Computed values

Task: estimate the LDA result for rhombohedral Hg₂Zn₃SSe₄ (space group R3m).
Answer: volume 24 Å³/atom

Task: estimate the HSE06 result for tetragonal W-Ir-Pt-Ni compound W₂IrPtNi₂ (space group P4mm).
Answer: volume 14 Å³/atom

Q: What does r²SCAN give for NiIrGe2 (space group P21/m)?
A: The mean distance from the Ir site to its 6 nearest neighbours is 2.519 Å.

Q: What does PET-MAD-S 1.6 (machine-learned potential) give for rhombohedral BaPbSeTe (space group R3m)?
A: The volume is 36 Å³/atom.